Computed values

According to r²SCAN, a neutral Pb vacancy (next to 1 Se and 5 Te) in Pb2CdSeTe2 (C2/m) (36-atom cell) (remark: doubtful: the cells may differ in a second way, such as a distortion that only some of them made, so their differences needn't come from the stated change) has a largest displacement magnitude among host-lattice atoms of 0.467 angstrom. At the r²SCAN level, a neutral O vacancy in SnSiO3 (R-3) (30-atom cell) shows a largest displacement magnitude among host-lattice atoms of 0.449 angstrom. According to r²SCAN, the neutral O(i) defect in Zn7Pd (Fm-3m, no. 225) (32-atom supercell) has a largest displacement magnitude among host-lattice atoms of 0.190 angstrom. At the r²SCAN level, a neutral O interstitial in Ta8W (I4/mmm) (27-atom cell) shows a largest displacement magnitude among host-lattice atoms of 0.381 angstrom. At the r²SCAN level, the neutral O(i) defect in Al2Mo (Cmcm, no. 63) (36-atom supercell) shows a largest displacement magnitude among host-lattice atoms of 0.149 angstrom. According to r²SCAN, the neutral V(O) defect (site 3 of 9) in anhydrous phase B-type Mg14Ge5O24 (86-atom supercell) has a largest displacement magnitude among host-lattice atoms of 0.192 angstrom. At the r²SCAN level, the neutral H(i) defect in MoWTa14 (P4/mmm, no. 123) (32-atom supercell) shows a largest displacement magnitude among host-lattice atoms of 0.065 angstrom. According to r²SCAN, the neutral Zr(Ga) defect in GaCuZr4 (I422, no. 97) (24-atom supercell) has a largest displacement magnitude among host-lattice atoms of 0.079 angstrom. At the r²SCAN level, the neutral In(i) defect in In2YCsBr6 (R3, no. 146) (30-atom supercell) shows a largest displacement magnitude among host-lattice atoms of 1.074 angstrom. According to r²SCAN, the neutral B(i) defect in MoBa2O4 (I4/mmm, no. 139) (35-atom supercell) has a largest displacement magnitude among host-lattice atoms of 0.211 angstrom. According to PBEsol, the neutral Cr(i) defect in Ga6CrLa2 (Fm-3m, no. 225) (36-atom supercell) (remark: not the ground state; doubtful) has a largest displacement magnitude among host-lattice atoms of 0.522 angstrom. According to r²SCAN, the neutral Cd(i) defect in In2Cd2O5 (R3m, no. 160) (36-atom supercell) has a largest displacement magnitude among host-lattice atoms of 1.270 angstrom. According to r2SCAN+rVV10, the neutral Te(i) defect in MoTiW2Te8 (P-6m2, no. 187) (36-atom supercell) (remark: doubtful: the cells may differ in a second way, such as a distortion that only some of them made, so their differences needn't come from the stated change) has a largest displacement magnitude among host-lattice atoms of 1.937 angstrom. At the PBEsol level, a neutral Ca-on-Pu antisite in CaPuO4 (R-3m) (24-atom cell) shows a largest displacement magnitude among host-lattice atoms of 0.969 angstrom. According to r²SCAN, a neutral O interstitial in Ac3O4I (P4/mmm) (32-atom cell) has a largest displacement magnitude among host-lattice atoms of 0.480 angstrom. According to r²SCAN, a neutral H interstitial in NiAg8 (I4/mmm) (27-atom cell) has a largest displacement magnitude among host-lattice atoms of 0.051 angstrom. According to r²SCAN, a neutral Cu interstitial in Cs2SnCl4Br2 (I4/mmm) (36-atom cell) has a largest displacement magnitude among host-lattice atoms of 0.251 angstrom. According to PBEsol, a neutral N interstitial in TaFe4In (F-43m) (24-atom cell) has a largest displacement magnitude among host-lattice atoms of 0.349 angstrom. At the PBEsol level, the neutral Cu(i) defect in CrAs2 (Pnn2, no. 34) (36-atom supercell) shows a largest displacement magnitude among host-lattice atoms of 0.468 angstrom. According to r²SCAN, the neutral Y(i) defect in GaScY2N4 (C2/m, no. 12) (32-atom supercell) has a largest displacement magnitude among host-lattice atoms of 2.259 angstrom. At the r²SCAN level, the neutral Li(i) defect in alpha-PbCl2-type MnF2 (24-atom supercell) (remark: not the ground state) shows a largest displacement magnitude among host-lattice atoms of 0.786 angstrom. According to r²SCAN, a neutral Nb vacancy in Nb4AlB (P4/mcc) (24-atom cell) has a largest displacement magnitude among host-lattice atoms of 0.273 angstrom. At the r²SCAN level, the neutral H(i) defect in NbTi2Si6 (C222, no. 21) (36-atom supercell) shows a largest displacement magnitude among host-lattice atoms of 0.135 angstrom. At the r²SCAN level, the neutral Ge(i) defect in Sn4Ge5Si7 (Cm, no. 8) (32-atom supercell) shows a largest displacement magnitude among host-lattice atoms of 0.205 angstrom. According to r2SCAN+D3(BJ), the neutral Sn(i) defect in Sn2TaHf2Se10 (C2/m, no. 12) (45-atom supercell) has a largest displacement magnitude among host-lattice atoms of 0.398 angstrom. At the r²SCAN level, the neutral V(Al) defect in AlZnAg2Sc4 (R-3m, no. 166) (32-atom supercell) shows a largest displacement magnitude among host-lattice atoms of 0.099 angstrom. At the r²SCAN level, the neutral O(i) defect in AgCo4Ta (F-43m, no. 216) (24-atom supercell) shows a largest displacement magnitude among host-lattice atoms of 0.414 angstrom. At the r2SCAN+rVV10 level, the neutral O(i) defect in WOI3 (P42/mnm, no. 136) (40-atom supercell) shows a largest displacement magnitude among host-lattice atoms of 1.513 angstrom. According to r²SCAN, the neutral B(i) defect in Sn4CuPd (Fmmm, no. 69) (24-atom supercell) has a largest displacement magnitude among host-lattice atoms of 0.242 angstrom. At the PBEsol level, a neutral Ba vacancy in Na2Ba2UO2S4 (P-1) (44-atom cell) shows a largest displacement magnitude among host-lattice atoms of 1.007 angstrom. According to r²SCAN, the neutral H(i) defect in Hf6CN2 (P-31m, no. 162) (27-atom supercell) has a largest displacement magnitude among host-lattice atoms of 0.030 angstrom. According to r²SCAN, the neutral V(Tc) defect in TcLiF6 (Fm-3m, no. 225) (32-atom supercell) has a largest displacement magnitude among host-lattice atoms of 0.196 angstrom.